DFT results

When TlAg3 (space group #225) is calculated with GGA-PBEsol, the mass density is 11.80 g/cm3, the average nearest-neighbour interatomic distance is 2.890 angstrom, the a-axis length is 6.673 angstrom, the average distance d_avg from Tl to the 8 nearest atoms is 2.890 angstrom and the average distance d_avg from Ag to the 8 nearest atoms is 2.890 angstrom.
We ran r2SCAN meta-GGA on niobium(V) oxide (space group #55) and found that its mass density is 3.679 g/cm3, its unit-cell parameter c is 3.543 angstrom and its average distance d_avg from Nb to the 5 nearest atoms is 1.928 angstrom. As measured, Nb2O5 (phase not stated) has a density of 4.5 g/cm³.
We ran GGA-PBE on Pt2Co2Ga3Al3 (space group #6) and found that its mass density is 8.751 g/cm3, its average nearest-neighbour interatomic distance is 2.474 angstrom, its a-axis length is 5.102 angstrom, its lattice parameter b is 4.137 angstrom, its unit-cell parameter c is 7.175 angstrom and its angle between the a and c axes of the conventional cell is 90.03 °.
When In5GaAl2N8 (space group Pm) is calculated with GGA-PBE, the mass density is 6.032 g/cm3, the average nearest-neighbour interatomic distance is 2.001 angstrom, the a-axis length is 5.550 angstrom, the lattice parameter b is 3.393 angstrom, the unit-cell parameter c is 11.84 angstrom and the angle between the a and c axes of the conventional cell is 90.02 °.
When Mg3ZnSSeTe2 (space group #6) is calculated with GGA-PBEsol, the mass density is 3.827 g/cm3, the average nearest-neighbour interatomic distance is 2.526 angstrom, the a-axis length is 6.979 angstrom, the lattice parameter b is 4.239 angstrom, the unit-cell parameter c is 7.401 angstrom and the angle between the a and c axes of the conventional cell is 90.74 °.
When Ag2PdH2 (space group #139) is calculated with r2SCAN meta-GGA, the mass density is 9.283 g/cm3, the average nearest-neighbour interatomic distance is 1.804 angstrom and the mean nearest-neighbour distance of Ag is 1.982 angstrom.
We ran GGA-PBEsol on In3AlO6 (space group R3) and found that its mass density is 6.724 g/cm3, its average nearest-neighbour interatomic distance is 1.996 angstrom, its a-axis length is 5.333 angstrom, its unit-cell parameter c is 14.06 angstrom and its average distance d_avg from In to the 6 nearest atoms is 2.191 angstrom.
When MgZn3Si4O12 (space group C2) is calculated with GGA-PBEsol, the mass density is 3.107 g/cm3, the average nearest-neighbour interatomic distance is 1.688 angstrom, the a-axis length is 10.88 angstrom, the lattice parameter b is 10.90 angstrom, the unit-cell parameter c is 5.476 angstrom and the angle between the a and c axes of the conventional cell is 120.2 °.
When Al4P2NAs (space group #6) is calculated with GGA-PBE, the mass density is 2.904 g/cm3, the average nearest-neighbour interatomic distance is 2.174 angstrom, the a-axis length is 6.459 angstrom, the lattice parameter b is 3.735 angstrom, the unit-cell parameter c is 6.491 angstrom and the angle between the a and c axes of the conventional cell is 109.1 °.
We ran GGA-PBEsol on Cs2SnGeBr3Cl3 (space group #47) and found that its mass density is 4.025 g/cm3, its average nearest-neighbour interatomic distance is 2.924 angstrom, its a-axis length is 5.481 angstrom, its lattice parameter b is 5.637 angstrom, its unit-cell parameter c is 10.73 angstrom and its average distance d_avg from Br to the 2 nearest atoms is 2.792 angstrom.
We ran GGA-PBEsol on Y3In2Ga2AlN8 (space group #21) and found that its mass density is 6.604 g/cm3, its average nearest-neighbour interatomic distance is 2.160 angstrom, its a-axis length is 6.579 angstrom, its lattice parameter b is 8.921 angstrom, its unit-cell parameter c is 6.639 angstrom and its average distance d_avg from In to the 6 nearest atoms is 2.291 angstrom.
We ran GGA-PBEsol on Sn2Hf3GeSi2O16 (space group Pmm2) and found that its mass density is 7.411 g/cm3, its average nearest-neighbour interatomic distance is 1.888 angstrom, its a-axis length is 6.523 angstrom, its lattice parameter b is 6.534 angstrom, its unit-cell parameter c is 6.086 angstrom and its average distance d_avg from Ge to the 6 nearest atoms is 1.950 angstrom.
We ran GGA-PBE on SiSeS (space group #24) and found that its mass density is 3.045 g/cm3, its average nearest-neighbour interatomic distance is 2.209 angstrom, its a-axis length is 5.693 angstrom, its lattice parameter b is 5.934 angstrom, its unit-cell parameter c is 8.983 angstrom and its average distance d_avg from S to the 2 nearest atoms is 2.162 angstrom. In the lab, SiSeS (phase not stated) shows a density of 2.67 g/cm³ (orthorhombic, shock-synthesised, X-ray density).
We ran GGA-PBEsol on Pd6Si2Ge (space group P-6) and found that its mass density is 9.976 g/cm3, its average nearest-neighbour interatomic distance is 2.476 angstrom, its a-axis length is 6.538 angstrom, its unit-cell parameter c is 3.450 angstrom, its average distance d_avg from Ge to the 9 nearest atoms is 2.639 angstrom and its average distance d_avg from Si to the 9 nearest atoms is 2.503 angstrom.
When MgZnSnGeO6 (space group #146) is calculated with GGA-PBEsol, the mass density is 5.924 g/cm3, the average nearest-neighbour interatomic distance is 1.953 angstrom, the a-axis length is 5.137 angstrom, the unit-cell parameter c is 13.88 angstrom, the average distance d_avg from Ge to the 6 nearest atoms is 1.925 angstrom and the average distance d_avg from Sn to the 6 nearest atoms is 2.080 angstrom.
We ran r2SCAN meta-GGA on SnSi2Ge2 (space group #8) and found that its mass density is 4.472 g/cm3, its average nearest-neighbour interatomic distance is 2.438 angstrom, its a-axis length is 13.48 angstrom, its lattice parameter b is 4.062 angstrom, its unit-cell parameter c is 9.954 angstrom and its angle between the a and c axes of the conventional cell is 119.3 °.